DFT results

When a substitutional C impurity next to a substitutional Ga impurity in diamond-cubic Ge [Fd-3m] (at the experimental lattice parameters, charge state -1) is calculated with r2SCAN, the avg. Bader charge (3 Ge sites, 2.6 Å from defect center) is 0.35 e, the avg. Bader charge (3 Ge sites, 3.1 Å from defect center) is -0.10 e, the avg. Bader charge (5 Ge sites, 4.0 Å from defect center) is -0.02 e, the avg. Bader charge (2 Ge sites, 4.2 Å from defect center) is -0.01 e, the avg. Bader charge (3 Ge sites, 4.3 Å from defect center) is -0.01 e and the avg. Bader charge (3 Ge sites, 4.7 Å from defect center) is -0.02 e.

When a surface Ge atom (bonded to H and 3 Si; 2.0 Å below the adsorbate-free surface's top heavy atom) beside reacted SiH3(NiPr2) (split into C6H16ClNSi (with Cl from the slab, with no bond to the surface) and H (on Ge)) on (2×1)-reconstructed Si0.5Ge0.5(100) with each dimer atom capped by a single Cl (θ = 0.82 nm⁻²) is calculated with r2SCAN on r2SCAN+rVV10 geometries (remark: one random arrangement of the alloy; other products may be lower), the net Bader charge of the germanium atom in the ground state is 0.08 e and the QTAIM charge of Ge in the presence of the core hole, including the hole's charge is -0.55 e.